Calculated properties

BEEF-vdW gives TiMo3 (Fm-3m) (+3% biaxial strain in the (111) plane, other dimensions held) a theoretical band gap of 0.00 eV.

HSE gives monoclinic Ba1 Ge1 S4 Sr1 (P2₁/m) (-0.8% uniaxial strain along [100]) a theoretical band gap of 3.64 eV.

HSE06+D3 predicts that monoclinic bismuth selenobromide (BiSeBr) (P2₁/m) has a theoretical band gap of 1.84 eV. Experimentally, BiSeBr (Pnma) has an optical gap of 1.54 eV (light polarised E perpendicular to c).

r²SCAN predicts that TlTaO4 (P2/c) has a theoretical band gap of 2.67 eV.